DFT results

HSE06 hybrid DFT gives Li2SiP2 [Fdd2] (carriers: both) a min[E_CB2(k) − E_CB1(k)] for k near the CBM (HSE06, up to 5 eV) of 0.18 eV, a hole mass mh along the lowest-mass direction with the HSE06 hybrid functional of 0.64 mₑ, a HSE06-calculated hole mass mh along the highest-mass direction of 0.87 mₑ, an assured hole density-of-states effective mass (HSE06) of 0.74 mₑ, a p-type Fermi surface complexity factor calculated with the HSE06 hybrid functional of 0.9 and an assured valence-band Fermi surface complexity factor Nv*K* from HSE06 of 0.9. r2SCAN meta-GGA gives Tc7OsN4 [R3m] a magnetization M of 0.00 Bohr magnetons per atom. r2SCAN meta-GGA predicts that V4CN2 [Cmmm] has a magnetization M of 0.00 Bohr magnetons per atom. r2SCAN meta-GGA gives HfZrAl6 [I4/mmm] a crystallographic density Dx of 5.23 g/cm3, an E_hull (compound itself excluded from the hull) of 7 meV atom⁻¹, a cohesive energy Ec of 4.68 eV/atom and a DOS at EF of 0.23 per eV per atom. HSE06 hybrid DFT gives Al3KGeSb2 [Pnnm] a formation enthalpy of -0.27 eV/atom. r2SCAN meta-GGA predicts that Ni2CoFe [P4/mmm] has a magnetization M of 1.50 Bohr magnetons per atom. r2SCAN meta-GGA gives AuY8P3S4 [R-3m] a magnetization M of 0.00 Bohr magnetons per atom. r2SCAN with the coupling to phonons gives Ra4PdPt4Cd [C2/m] a r2SCAN Sommerfeld coefficient of 5.35 mJ/(mol K²).